We ran ωB97M-V//ωB97X-D3(BJ) on the reaction of NbBr₅ with HCl to form NbBr₄Cl and HBr in the gas phase (remark: this method missed its lab check on activation energies) and found that its activation enthalpy at 298 K relative to the separated reactants on the singlet surface is 21.1 kJ/mol.
When the gas-phase reaction MoOF4 + SiH3OH → Mo(OSiH3)(OH)F4 (second reactant: a molecular model of a lone silanol, in its smallest model; surface modeled: silica) is calculated with CCSD(T)//ωB97X-D3(BJ) (ωB97X-V for some structures) (remark: not checked against measurements; its basis overbinds saddles with such heavy atoms, so the barrier is probably too low), the activation enthalpy at 298 K relative to the separated reactants on the singlet surface is 95.3 kJ/mol.
When the gas-phase reaction PEt3 + H2O → PEt2(OH) + C2H6 is calculated with ωB97M-V//PBE0-D3(BJ) (remark: not checked against measurements; the barrier from the reactants' complex may be much higher), the Δ‡H (one step, 298 K, from separated reactants) is 303.7 kJ/mol, the Gibbs free energy of activation at 298 K and 1 bar (one step, relative to separated reactants) is 347 kJ/mol, the Gibbs free energy of activation at 500 K and 1 bar (one step, relative to separated reactants) is 377 kJ/mol and the Gibbs free energy of activation at 700 K and 1 bar (one step, relative to separated reactants) is 406 kJ/mol.
We ran ωB97M-V//PBE0-D3(BJ) on the gas-phase reaction W(OiPr)6 + H2O → W(OH)(OiPr)5 + iPrOH (remark: not checked against measurements; the barrier from the reactants' complex may be much higher) and found that its Δ‡H (one step, 298 K, from separated reactants) is 84.5 kJ/mol, its Gibbs free energy of activation at 298 K and 1 bar (one step, relative to separated reactants) is 136 kJ/mol, its Gibbs free energy of activation at 500 K and 1 bar (one step, relative to separated reactants) is 169 kJ/mol and its Gibbs free energy of activation at 700 K and 1 bar (one step, relative to separated reactants) is 201 kJ/mol.
When the reaction TiCl₄(g) + SiH₄(g) → Ti(SiH₃)Cl₃(g) + HCl(g) is calculated with r2SCAN-D4//ωB97X-D3(BJ) (remark: not checked against measurements), the activation enthalpy at 298 K relative to the separated reactants on the singlet surface is 179.6 kJ/mol.
We ran ωB97M-V//PBE0-D3(BJ) on the gas-phase reaction Al(OEt)3 → Al(OH)(OEt)2 + C2H4 (remark: not checked against measurements) and found that its one-step enthalpic barrier at 298 K is 265.1 kJ/mol, its single-step barrier height in Gibbs free energy at 298 K and 1 bar is 261 kJ/mol, its single-step barrier height in Gibbs free energy at 500 K and 1 bar is 258 kJ/mol and its single-step barrier height in Gibbs free energy at 700 K and 1 bar is 254 kJ/mol.
We ran PBE0-D3(BJ) on the gas-phase reaction Zr(OtBu)4 + HF → ZrF(OtBu)3 + tBuOH (remark: not checked against measurements; the saddle lies below the separated products; the reactants first form a complex; the barrier from the reactants' complex may be much higher) and found that its Δ‡H (one step, 298 K, from separated reactants) is -47.7 kJ/mol and its activation entropy ΔS‡ at 298 K and 1 bar, elementary step, referenced to the isolated reactants is -182 J/(mol K).
We ran ωB97M(2)//PBE0-D3(BJ) on the gas-phase reaction MoO(OiPr)4 → MoO(OH)(OiPr)3 + propene (remark: not checked against measurements) and found that its one-step enthalpic barrier at 298 K is 214.5 kJ/mol.